Calculated properties

PBEsol+DMFT gives InMn$_2$P$_2$ (space group Cmmm) (remark: not the ground state) a calculated electronic band gap of 0.0 eV.
DFT (r2SCAN) gives Be$_2$BaP$_2$ (space group I4/mmm) a calculated electronic band gap of 0.5 eV.
hybrid DFT (HSE06) predicts that Co$_2$Mo (space group Fd$\bar{3}$m) has a calculated electronic band gap of 0.0 eV.
M06-SX predicts that SiGe (space group P$\bar{6}$m2) (pressure: 3 GPa) has a calculated electronic band gap of 0.8 eV. In experiments on Si0.5Ge0.5 (alloy, amorphous), the optical gap is 1.45 eV (film, hydrogenated a-Si,Ge:H, about 50 at.% Ge, glow discharge, Tauc plot).